Calculated properties

monoclinic La4SiAs2Se (space group P2/m, #10) was studied in r2SCAN+rVV10, where its Drude plasma energy ħΩ_p equals 1.57 eV, its r.m.s. Fermi speed equals 4.69 ×10⁵ m/s, its product of electrical resistivity ρ and carrier mean free path λ equals 98.4 ×10⁻¹⁶ Ω m², its minimum unscreened plasma frequency equals 1.33 eV, its maximum plasma frequency equals 1.74 eV and its best-axis ρλ equals 76.9 ×10⁻¹⁶ Ω m².

Sr4CuFe3O12 (space group Im-3m) was studied in r2SCAN+U, where its Drude plasma energy ħΩ_p equals 3.20 eV, its r.m.s. Fermi speed equals 3.63 ×10⁵ m/s, its product of electrical resistivity ρ and carrier mean free path λ equals 22.1 ×10⁻¹⁶ Ω m² and its transport spin polarization equals 71 %.

orthorhombic Sr8Au3In4N5 (space group Immm, #71) was studied in r2SCAN meta-GGA, where its Drude plasma energy ħΩ_p equals 2.32 eV, its r.m.s. Fermi speed equals 4.86 ×10⁵ m/s, its product of electrical resistivity ρ and carrier mean free path λ equals 57.9 ×10⁻¹⁶ Ω m², its minimum unscreened plasma frequency equals 0.47 eV, its maximum plasma frequency equals 3.92 eV and its best-axis ρλ equals 22.4 ×10⁻¹⁶ Ω m².

Within r2SCAN meta-GGA, trigonal LaYAg2Sn2 (space group P3m1, #156) is found to have a Drude plasma energy ħΩ_p of 1.49 eV, a r.m.s. Fermi speed of 4.17 ×10⁵ m/s, a product of electrical resistivity ρ and carrier mean free path λ of 107 ×10⁻¹⁶ Ω m², a minimum unscreened plasma frequency of 0.98 eV, a maximum plasma frequency of 1.68 eV and a best-axis ρλ of 87.2 ×10⁻¹⁶ Ω m².

ScMg3Ag4 (space group P4/mmm) was studied in r2SCAN meta-GGA, where its Drude plasma energy ħΩ_p equals 5.79 eV, its r.m.s. Fermi speed equals 7.44 ×10⁵ m/s, its product of electrical resistivity ρ and carrier mean free path λ equals 11.3 ×10⁻¹⁶ Ω m², its minimum unscreened plasma frequency equals 5.71 eV, its maximum plasma frequency equals 5.94 eV and its best-axis ρλ equals 10.3 ×10⁻¹⁶ Ω m².

Within r2SCAN meta-GGA, LaAg4In8 (space group I4/mmm) is found to have a Drude plasma energy ħΩ_p of 4.75 eV, a r.m.s. Fermi speed of 7.39 ×10⁵ m/s, a product of electrical resistivity ρ and carrier mean free path λ of 17.2 ×10⁻¹⁶ Ω m², a minimum unscreened plasma frequency of 4.49 eV, a maximum plasma frequency of 5.25 eV and a best-axis ρλ of 14.3 ×10⁻¹⁶ Ω m².

tetragonal Tl2Ra3O5Cl2 (space group I4/mmm, #139) was studied in r2SCAN meta-GGA, where its Drude plasma energy ħΩ_p equals 1.27 eV, its r.m.s. Fermi speed equals 4.12 ×10⁵ m/s, its product of electrical resistivity ρ and carrier mean free path λ equals 150 ×10⁻¹⁶ Ω m², its minimum unscreened plasma frequency equals 0.20 eV, its maximum plasma frequency equals 1.54 eV and its best-axis ρλ equals 100 ×10⁻¹⁶ Ω m².

tetragonal LaMgPt2Al (space group I-4m2, #119) was studied in r2SCAN meta-GGA, where its Drude plasma energy ħΩ_p equals 4.73 eV, its r.m.s. Fermi speed equals 5.74 ×10⁵ m/s, its product of electrical resistivity ρ and carrier mean free path λ equals 13.3 ×10⁻¹⁶ Ω m², its minimum unscreened plasma frequency equals 4.08 eV, its maximum plasma frequency equals 5.03 eV and its best-axis ρλ equals 11.3 ×10⁻¹⁶ Ω m².

tetragonal Ca2Cu3AgGa4 (space group P-4m2, #115) was studied in r2SCAN meta-GGA, where its Drude plasma energy ħΩ_p equals 6.40 eV, its r.m.s. Fermi speed equals 8.06 ×10⁵ m/s, its product of electrical resistivity ρ and carrier mean free path λ equals 9.97 ×10⁻¹⁶ Ω m², its minimum unscreened plasma frequency equals 5.66 eV, its maximum plasma frequency equals 6.74 eV and its best-axis ρλ equals 8.75 ×10⁻¹⁶ Ω m².

Within r2SCAN+rVV10, Tl2AgPbBr6 (space group P21/c) is found to have a Drude plasma energy ħΩ_p of 1.75 eV, a r.m.s. Fermi speed of 3.98 ×10⁵ m/s, a product of electrical resistivity ρ and carrier mean free path λ of 65.5 ×10⁻¹⁶ Ω m², a minimum unscreened plasma frequency of 1.34 eV, a maximum plasma frequency of 2.02 eV and a best-axis ρλ of 56.0 ×10⁻¹⁶ Ω m².

Within r2SCAN meta-GGA, orthorhombic ZrCo6Ga5 (space group Cmmm, #65) is found to have a Drude plasma energy ħΩ_p of 3.65 eV, a r.m.s. Fermi speed of 4.64 ×10⁵ m/s, a product of electrical resistivity ρ and carrier mean free path λ of 17.8 ×10⁻¹⁶ Ω m², a minimum unscreened plasma frequency of 2.00 eV, a maximum plasma frequency of 4.46 eV and a best-axis ρλ of 12.1 ×10⁻¹⁶ Ω m².

Within r2SCAN meta-GGA, tetragonal Ca2MgIn8 (space group P4/mmm, #123) is found to have a Drude plasma energy ħΩ_p of 5.81 eV, a r.m.s. Fermi speed of 9.14 ×10⁵ m/s, a product of electrical resistivity ρ and carrier mean free path λ of 14.0 ×10⁻¹⁶ Ω m², a minimum unscreened plasma frequency of 5.74 eV, a maximum plasma frequency of 5.95 eV and a best-axis ρλ of 13.1 ×10⁻¹⁶ Ω m².